DFT results

TASK gives an O vacancy with added F near the interface of amorphous Hf0.5Zr0.5O2 on amorphous SiO2 (0.3 Å into the amorphous Hf0.5Zr0.5O2 from interface 1) (remark: one site in one model; shallow levels aren't counted; includes a wider rearrangement of the stack; its depth differs with its charge) a stable charge with the Fermi level at the VBM of amorphous Hf0.5Zr0.5O2 of 1 e and a stable charge with the Fermi level at the CBM of amorphous Hf0.5Zr0.5O2 of -1 e.